Simulation summary

formula & symmetry & case & functional & result \\
\hline
tetragonal AgCu$_{2}$Ir & #123 & - & r²SCAN & mass density 12.97 g cm⁻³; energy above the lowest-energy combination of other phases 169 meV atom⁻¹; cohesive energy of the solid 4.28 eV/atom; D(E$_{F}$) 0.71 per eV per atom \\
rhombohedral Al$_{3}$InO$_{6}$ & #155 & - & r²SCAN & mass density 5.08 g cm⁻³; energy above the lowest-energy combination of other phases 104 meV atom⁻¹; cohesive energy of the solid 5.86 eV/atom \\
tetragonal VNbCrO$_{6}$ & #113 & - & r2SCAN+U & maximum atomic magnetic moment μ$_{max}$ 2.41 μ_B; μ$_{0M}$ 0.49 T; E(lowest non-FM order) − E(FM) 6 meV per magnetic atom \\
Be7BO7N & P3m1 & - & r²SCAN & mean atomic volume 6.7 Å3/atom \\
hexagonal Ba$_{5}$Sb$_{3}$ & #193 & (0001) slab & r2SCAN+rVV10 & surface energy γ 0.51 J m-2 \\
orthorhombic Ga$_{2}$V$_{5}$Ti & #47 & - & r²SCAN & mass density 6.38 g cm⁻³; cohesive energy of the solid 4.47 eV/atom; D(E$_{F}$) 0.852 per eV per atom \\
Ni2Sb2Se5 & P63/mmc & - & r2SCAN+rVV10 & total magnetic moment per atom 0.00 μ_B/atom \\
monoclinic Be$_{3}$RuCo$_{2}$ & #12 & (310) slab & r²SCAN & surface energy γ 2.51 J m-2 \\